DFT results

crystal; system; method; remark; first adiabatic ionization energy [eV]
gaseous NiFCl; name: chlorofluoronickel; PBE0-D3(BJ)//ωB97X-D3(BJ); "not checked against measurements; a ground state's spin is unsure"; 11.47